DFT results

According to RPBE at r2SCAN's lattice, C on Si's site next to C on Si's site in β-Si3N4 in P63/m (charge -4, C1 but nearly Cs symmetry) (remark: the structure may be metastable in r2SCAN; further local modes may be missing) has a bond length C-N (the shortest at the defect) of 1.201 Å and a bond length C-C (at the defect) of 1.319 Å.